Simulation summary

Calculations on the pre-reaction complex of the gas-phase oxidative addition RhH(PF3)3 + NH3 → RhH2(NH2)(PF3)3 (spin multiplicity 1) with ωB97X-D3(BJ) yield a N-H bond length (bond that breaks during the reaction) of 1.01 Å, a Mayer bond order of the N–H bond broken in the reaction of 0.96, a r(Rh–N) for the bond made in the reaction of 2.21 Å, a Mayer bond order of the Rh–N bond formed in the reaction of 0.42, a r(Rh–H) for the bond made in the reaction of 2.75 Å and a Mayer bond order of the Rh–H bond formed in the reaction of 0.00.